Computed values

[PBEsol (partly with r2SCAN force constants) + T-matrix and Boltzmann transport] wurtzite AlN (P63mc), Ba on Al's site, charge -1, no free-carrier scattering, 1e20 defects/cm³ (remark: the same calculation in r2SCAN missed its lab check on dopants that give free carriers; from a small supercell, whose images affect the defect strongly): mean phonon-defect scattering rate at 2 THz (mass perturbation only) = 3.6 ns⁻¹, mean phonon-defect scattering rate at 3 THz (mass perturbation only) = 42 ns⁻¹, mean phonon-defect scattering rate at 4 THz (mass perturbation only) = 370 ns⁻¹, mean phonon-defect scattering rate at 6 THz (mass perturbation only) = 92 ns⁻¹, mean phonon-defect scattering rate at 8 THz (mass perturbation only) = 65 ns⁻¹, mean phonon-defect scattering rate at 12 THz (mass perturbation only) = 68 ns⁻¹
[ωB97M-V//ωB97X-D3(BJ)] gas-phase abstraction reaction of H atoms with Al(CH3)2Cl to give Al(CH2)(CH3)Cl and H2: ΔrH(298 K) = -17.3 kJ/mol, reaction free energy ΔG at 100 °C and 1 bar = -23.4 kJ/mol, reaction free energy ΔG at 200 °C and 1 bar = -25.7 kJ/mol, reaction free energy ΔG at 300 °C and 1 bar = -28.1 kJ/mol, reaction free energy ΔG at 400 °C and 1 bar = -30.7 kJ/mol
[scalar-relativistic r2SCAN] single gas-phase pair of neutral P and Kr atoms, lowest electronic state found, the interaction energy over the bare nuclei's repulsion (remark: not checked against measurements): screening function at an interatomic distance of 0.2 Å = 0.260, screening function at an interatomic distance of 0.25 Å = 0.201, screening function at an interatomic distance of 0.3 Å = 0.157, screening function at an interatomic distance of 0.35 Å = 0.125, screening function at an interatomic distance of 0.4 Å = 0.103, screening function at an interatomic distance of 0.45 Å = 0.0856
[rev-vdW-DF2 with spin-orbit coupling] AbC BcA-stacked parallel ZrSe2 bilayer, sites lettered from the bottom, anions in capitals (remark: not checked against measurements; rough, as the gap is nearly or fully closed): calculated bandgap energy = 0.1 eV
[PBE0-D3(BJ)//ωB97X-D3(BJ)] gas-phase dissociative ionization e⁻ + GaMe2(NCO) → GaMe(NCO) + CH3⁺ + 2 e⁻ (remark: not checked against measurements): thermochemical threshold Eth(0 K) = 13.11 eV
[ωB97M-V//ωB97X-D3(BJ)] gas-phase ion-pair formation e⁻ + ScCl3(SMe2) → ScCl2(SMe2)⁺ + Cl⁻ + e⁻ (remark: not checked against measurements): thermochemical threshold Eth(0 K) = 7.76 eV
[DFT-r2SCAN] Ge-substituted GaAs (F-43m, Ga-site dopant fraction 6.25%, dopant concentration 1.4×10²¹ cm⁻³), periodic array of neutral dopants, at the undoped r2SCAN lattice, no spin-orbit coupling (remark: not checked against measurements): calculated host bandgap before doping = 0.925 eV
[DFT-HSE06] regular O atom (as a self-trapping site) near the interface of amorphous HfO2 on amorphous In3GaZn2O8, 6.2 Å into the amorphous HfO2 from interface 2, at a site bonded to 2 Hf (remark: one site in one model): total spin magnetic moment (q = +1) = 1 μ_B, peak single-atom spin from Hirshfeld population analysis, on O, in the +1 charge state = 0.59 μ_B
[DFT-PBEsol] cerium-doped tetragonal ZrO2 (space group P42/nmc) with clustered, neighbouring dopants occupying 12.5% of the cation sites, stress-free, Zr28Ce4O64 cell (remark: not checked against measurements): orientationally averaged ε∞ = 5.89
[r2SCAN+rVV10] H/Si(111) at 1 ML coverage (one H atop each surface Si), band of the bend of SiH bonded to three Si (mixed with the symmetric Si-C stretch of CH3 bonded to Si; 9 modes per cell) at the reacting site after the step Si-H* + SiMe3(NMe2) → Si-SiMe3* + HNMe2, 1.2 nm² cell (remark: not checked against measurements; this method's intensities are noisy on Si and Ge, and weak ones by twofold or more; the product may have lower forms): out-of-plane IR intensity per cell = 5.6 km/mol
[HSE06-D3(BJ)//r2SCAN+rVV10] non-crystalline HfO2 with 6.7 surface OH groups per square nanometer, tetrakis(dimethylamido)hafnium adsorbed on a full inhibitor layer of bis(dimethylamino)dimethylsilane (bound by SiMe2(NMe2)2 + H* → SiC4H12N* + C2H7N; 1.7 per nm²), less one molecule per cell,, 1.19 nm² cell (remark: not checked against measurements; one patch of a glass that a learned potential made): non-dissociative adsorption energy (negative if bound) = -1.71 eV
[DFT-r2SCAN] melt-quenched amorphous InGaZnO4 (quench rate 3 K/ps), O atom (bonded to 3 Ga; 2.80 Å from the defect) at an O vacancy (charge +2; the missing O was bonded to 1 In and 2 Ga; nearest metals Ga at 2.2 Å, In at 2.5 Å, Ga at 2.7 Å, Ga at 3.2 Å and In at 3.7 Å) (remark: not checked against measurements; a learned potential made the glass; includes a lasting rearrangement of the glass; without the cell's charged background, about 0.2 eV higher per unit of positive charge; with the core hole its sign may differ): initial-state O 1s core-level shift (CLS) from the mean O binding energy in the defect-free film = 0.55 eV, change in the atom's initial-state O 1s binding energy on introducing the defect = 0.21 eV
[B3LYP-D4/C-PCM with no outer waters] [Y(SO4)(H2O)7]⁺ in aqueous solution, square antiprismatic, singlet, ligand bound by 1 sulfuryl O; ligand, in any protonation state: sulfate: O–H bond length of the H with the most positive partial charge = 0.971 Å, ZPE = 490.2 kJ/mol, CN(Y) = 8
[DFT-r2SCAN] O interstitial in 4:1:1 (In:Ga:Zn) amorphous In-Ga-Zn oxide, charge -2, as an oxide ion, with O bonded to In at 2.05 Å, In at 2.08 Å, In at 2.18 Å (remark: a learned potential made the glass): highest harmonic vibrational frequency of the defect atoms (host fixed) = 650 1/cm, Bader charge on that O atom = -1.31 e
[harmonic transition-state theory on optB88-vdW//rev-vdW-DF2] decomposition of adsorbed Mo(HI)(NH)I2 to adsorbed Mo(NH)I2 and HI over the Mo/N-terminated (001) surface of β-Mo2N (remark: the same calculation in rev-vdW-DF2 missed its lab check on barriers; a bond is so stretched that an adsorbate may be little more than its pieces; the program warned about an electronic state; the path may not begin at the reactant's pose; only an estimate, as no saddle converged): log₁₀ of the forward rate constant kf (s⁻¹) at 200 °C = 11.0, log₁₀ of the forward rate constant kf (s⁻¹) at 300 °C = 11.3, log₁₀ of the forward rate constant kf (s⁻¹) at 400 °C = 11.5
[DLPNO-CCSD(T)/CBS//B3LYP-D4 plus ωB97M-V/SMD solvation] aqueous reaction with reactants H2O and GeH2F(GeH3) and products GeH4 and GeH2F(OH), undissociated molecules at 1 mol/L in pure water, no explicit solvent (remark: checked against only a few measurements): ΔG of reaction (25 °C) = -12.3 kJ/mol